Computed values

- Cl₅FRaSn (Cm): r²SCAN+SOC (remark: doubtful: the cell and its end members may not have kept one structure) mixing enthalpy with respect to R3̄ RaSnF₆ and R3̄ RaSnCl₆ 3.033 meV atom⁻¹